Simulation summary

formula; space group; system; theory; remark; result
AgGa6; No. 123; neutral gallium vacancy (V_Ga) (8-fold site), 28 atoms per supercell; HSE06; -; electronic DOS in a window of about ±0.4 eV centered on the Fermi energy 0.340 states/eV per atom
Mg2Sc2MnS6; -; (110) film, about 10 Å thick (on the ordered crystal's own axes), with O for the outermost S; HISS; -; magnetization M 0.45 μB/atom
HfPd4Te5Se5; P3m1; neutral Te vacancy (site 3 of 5), 45-atom cell; r2SCAN+rVV10; -; "average outward breathing displacement of the defect's nearest neighbours -0.048 angstrom; largest displacement of a host atom 0.193 angstrom"
IrBi2O6; Pc; -; SevenNet-l3i5 (machine-learned potential); -; E_form -0.96 eV/atom
CaF6GaIn; No. 149; magnesium-for-indium substitution (Mg_In), 25% Mg substitution; PBEsol; -; net spin magnetic moment per cell 1 Bohr magnetons
CuNiP2Sr2; No. 187; (11-20)-oriented surface, 9.9 Å thick film; PBEsol; -; theoretical VBM–CBM gap 0.00 eV
AlCo5NbTi; No. 123; neutral titanium vacancy (V_Ti), 32-atom simulation cell, with respect to the elemental phases; PBEsol; -; E_form 3.06 eV
Au3Ga4La2Mg; No. 115; neutral carbon interstitial defect (C_i), 30-atom simulation cell, with respect to the elemental phases; HSE06; doubtful: it includes the strain energy of another functional's geometry; E_form 2.05 eV
In3S4; I41/amd; Sn substituting for In (6-fold site), 1 in 12; PET-OMat-S (machine-learned potential); -; substitution energy 0.28 eV
Hf2S4Se2Ta; No. 164; antimony-for-sulfur substitution (Sb_S) (site 2 of 2), 1 of 16 replaced; r2SCAN; -; electronic DOS in a window of about ±0.4 eV centered on the Fermi energy 0.273 states/eV per atom
KNa2Sb; -; (110) slab, around 8 Å in thickness; PBEsol; -; "lattice parameter a 5.434 angstrom; b 7.686 angstrom; average nearest-neighbour interatomic distance 3.205 angstrom; thickness excluding van der Waals radii 5.762 angstrom"
NiCu3; -; (001) film, about 13 Å thick ({10-10} on the underlying hexagonal axes), with Ag for the outermost Cu; HSE06; -; work function 4.36 eV
HfPt5Pb2; I4/mmm; -; LDA; doubtful: it includes the strain energy of another functional's geometry; E_form -0.25 eV/atom
Cu2InO4; No. 88; neutral copper-on-indium antisite (Cu_In), 28 atoms per supercell; AM05; doubtful: the smearing may have much effect on the result; "net spin magnetic moment per cell 0.000 Bohr magnetons; largest single-site spin moment (m_max) 0.001 Bohr magnetons"
ordered Ti5Zn4Al0.5Ga0.5; No. 139; -; r2SCAN+D3(BJ); doubtful: it includes the strain energy of another functional's geometry; mixing energy relative to Ti5Zn4Al and Ti5Zn4Ga in the P4/mmm structure 15.33 meV per atom
PdPS; P213; (001) surface, 14.5 Å film; PBEsol; -; work function 5.24 eV